First-principles data

Within HSE06, a Fe(Si) center in sinoite (Si2N2O) (spin magnetic moments of 5 and 4 μB in charge states -1 and -2, respectively) (remark: such values missed their lab check) is found to have a reorganisation energy λ for q = -1, starting at the q = -2 equilibrium geometry of 0.79 eV, a mean number of phonons emitted (Huang–Rhys factor) on relaxing in charge state -1 from the charge -2 geometry of 13, an effective phonon energy ħΩ in charge state -1, along the -1/-2 configuration coordinate of 47 meV, a reorganisation energy λ for q = -2, starting at the q = -1 equilibrium geometry of 0.76 eV, a mean number of phonons emitted (Huang–Rhys factor) on relaxing in charge state -2 from the charge -1 geometry of 13 and an effective phonon energy ħΩ in charge state -2, along the -1/-2 configuration coordinate of 44 meV.

gaseous ZnF2 (name: zinc difluoride) was studied in binary-encounter-Bethe (BEB) theory on Hartree-Fock orbitals with an ωB97M-V threshold (remark: this method missed its lab check), where its total electron-impact ionization cross section at the peak equals 4.78 Å².

A Fe(Al) center in w-AlN (charge 0, spin 5/2, about C3v symmetry, nucleus: Al with 4 N at 1.88 to 1.90 Å, 3.12 Å from the atom with the most spin, mean of 9 alike) was studied in DD-PBE0 on HSE06 geometries, where its quadrupole coupling constant C_Q(²⁷Al) equals 1.76 MHz and its atomic spin population (Voronoi partitioning) equals 0.010 electrons.

Within r2SCAN molecular dynamics, one impact of a neutral 5 eV H atom on reorganized amorphous Si3N4 network with fluorine and NH present (normal incidence, b(H) = 1.77 Å and b(N) = 1.30 Å, with H 0.7 Å above the top and N at it, T_s = 0 K) (remark: one trajectory, not a mean; a learned potential made the glass) is found to have a max. H depth relative to the highest host atom (positive below, negative above) of 0.45 Å, a r_min(projectile–F) over the trajectory of 1.36 Å, a r_min(projectile–H) over the trajectory of 1.39 Å, a r_min(projectile–N) over the trajectory of 1.41 Å, a r_min(projectile–Si) over the trajectory of 1.27 Å and a largest kinetic energy acquired by a recoiling Si atom of the target of 0.10 eV.

the second transition state in the aqueous cleavage of the Si-C bond of SiF3-C2H5 (a cluster model of a low-k film, as made or after a plasma) by F⁻ (3 further explicit waters, etchant at 1 mol/L, associative path; at this point: Si-C breaks and H transfer) was studied in ωB97M-V/SMD//B3LYP-D4, where its Si–C(leaving group) Wiberg bond index equals 0.36, its charge of the central Si in Knizia's intrinsic atomic orbital scheme equals 1.96 e and its charge of the departing C atom in the intrinsic atomic orbital basis equals -0.71 e.

Within rev-vdW-DF2, substitutional Al on the Se site in freestanding 1T-PtSe2 monolayer (remark: depends on the cell's size; not checked against measurements) is found to have a ΔH_f (q = 0) from fcc Al and solid Se of 0.78 eV.

An O atom (neighbours Ga at 1.84 Å (which has 5 O), In at 2.16 Å (6 O), In at 2.30 Å (6 O)) in amorphous oxide of In and Ga in the atomic ratio 1:2 (undefected host, quenched structure no. 4, broadening width 1 eV, energies corrected to reproduce the experimental peak in ZnO) was studied in r2SCAN with half a core hole (remark: not checked against measurements; a learned potential made the glass), where its cross section at the 1st of 4 maxima in the O K-edge NEXAFS spectrum equals 0.95 Mb, its σ_peak (O K-edge, 2nd of 4 peaks) equals 0.84 Mb, its oxygen K-edge X-ray absorption cross section at peak 3 of 4 equals 1.09 Mb and its O K-edge XAS peak cross-section (peak 4 of 4) equals 0.82 Mb.

the gas-phase ligand exchange Sc(CH3)Br2 + Al(CH3)3 → Sc(CH3)2Br + Al(CH3)2Br was studied in ωB97X-D3(BJ), where its molar reaction entropy Δ_rS at T = 298 K and p = 1 bar equals 19.0 J/(mol K) and its ZPE contribution to the enthalpy of reaction equals -3.5 kJ/mol.

a free-standing (110) film of 6 cation layers cut from tetragonal (P42/nmc) ZrO2 (indexed on a 3.6 × 3.6 × 5.2 Å cell, with 1 × (3 O replaced by 2 N) on each face per 26 Å² cell) was studied in r2SCAN+rVV10 (remark: not checked against measurements; it may have no barrier to the lower form; only metastable), where its mid-film cation–anion polar displacement (in-plane magnitude) equals 0.126 Å and its out-of-plane cation–anion polar displacement magnitude δ_⊥ at the film center equals 0.000 Å.

One CH4 molecule in a-As2Se3 (most favorable site in one cell, center to nearest glass atom 2.97 Å before insertion, shortest contact after insertion 2.78 Å for H–Se) was studied in PBE0-D3(BJ) on r2SCAN+rVV10 geometries (remark: not checked against measurements; a learned potential made the glass), where its ΔE_sol (free gas → dissolved state, negative if exothermic) equals -0.23 eV.

Within r2SCAN on r2SCAN+rVV10 geometries, the reaction P=O + H2 → P(H)-OH of one molecule with one P=O bond in PSG with a cation fraction P/(P + Si) of 1/9 (model Si32P4O74) (one low-product-energy P=O bond of 1.45 Å, attacked P with 4 O neighbours, its double-bonded O with 1 P neighbours) (remark: the same calculation in r2SCAN+rVV10 missed its lab check on reaction energies; the glass is a bond-switching model) is found to have a ΔE_rxn (vs. free molecule + empty glass, negative = favourable) of 0.65 eV.

Within r2SCAN ΔSCF on r2SCAN+rVV10 geometries, an N atom (in C6H19N3OTa; bonded to 2 C and Ta, and to Ga of the surface) of the adsorbed product of the step O-Ta(NMe2)4* + H2O → O-Ta(NMe2)3(OH)* + HNMe2 (earlier: Ta(NMe2)5 binds at O-H and loses NMe2 as HNMe2) on amorphous InGaZnO4 with 6.9 OH per nm² (coverage 0.86 per nm²) (remark: not checked against measurements; one small patch, and a learned potential made the glass; the surface is metastable, as it has a lower form; the product may have lower forms) is found to have a shift of the N 1s binding energy relative to N bonded to 2 C and Ta in gaseous Ta(NMe2)5, mean over 5 alike atoms of 0.30 eV, a N 1s ΔE_i, initial-state part, relative to N bonded to 2 C and Ta in gaseous Ta(NMe2)5, averaged over 5 such atoms of 1.04 eV and a ΔBE_FS(N 1s) vs. N bonded to 2 C and Ta in gas-phase Ta(N(CH3)2)5, averaged over 5 such atoms of -0.74 eV.

Within PBE0-D3(BJ)/SMD//B3LYP-D4, the cleavage of the Si–H bond in the silicon cluster model Si(SiH3)3–H by HF in aqueous solution (associative pathway, 2 additional explicit waters, etchant concentration 1 mol/L) (remark: this method missed its lab check) is found to have a reactant-complex free energy at 25 °C, referenced to the free reactants of 30.1 kJ/mol, a free energy ΔG of the reaction intermediate referenced to infinitely separated reactants (adduct, 25 °C) of 112.7 kJ/mol, a Gibbs free energy of TS2 (Si–H cleavage and 2 H transfers) relative to the separated reactants at 25 °C of 125.5 kJ/mol and a Gibbs free energy of the product complex relative to the separated reactants at 25 °C of -6.6 kJ/mol.

A Sn(Ga)-In(Ga) pair in beta-Ga2O3 (charge +1, on the Ga site with 6 O at 1.94 to 2.07 Å, atom: O with 2 Ga at 1.89 to 2.12 Å, 1 Sn at 2.10 Å and 1 In at 2.19 Å, 2.1 Å from the defect) was studied in PBEsol ΔSCF on r2SCAN geometries (remark: such values missed their lab check), where its O 1s binding energy shift with respect to the corresponding site in the pristine bulk equals 0.58 eV and its O 1s binding energy minus its site-averaged value in the defect-free lattice equals 0.69 eV.

The recoil ejection of MoCl from the surface of monolayer MoS2 with an areal density of 2.9 nm⁻² of Cl substituted on the S sublattice (outward-normal kick to the whole MoCl group incl. shared ligands, 4 Mo-S, 1 Mo-Cl and 2 Cl-Mo bonds to the surface, Mo 1.90 Å below the highest atom, 1.40 nm² cell, 0 K, one trajectory, 14.76 eV recoil) was studied in r2SCAN molecular dynamics, where its ejection angle from the surface normal as the MoClS clears the surface equals 11 °, its tangential translational energy of the MoClS fragment as it breaks free of the surface equals 0.03 eV, its internal kinetic energy E_kin,int of MoClS on clearing the surface equals 0.58 eV, its substrate kinetic energy as MoClS escapes from the surface equals 2.62 eV and its Δr_max of the slab atoms as the ejected MoClS comes clear equals 0.79 Å.

Within r2SCAN, N substituting for O near the a-SiO2/a-InGaZnO4 interface (1.3 Å into the amorphous SiO2 from interface 1, at a site bonded to 2 Si + 1 Zn, Fermi level at the VBM of amorphous InGaZnO4, against N2 molecules and O2 molecules) (remark: one site in one model; not checked against measurements) is found to have a formation energy, charge state +1 of 4.96 eV, a formation energy, charge state 0 of 4.88 eV and a formation energy, charge state -1 of 5.98 eV.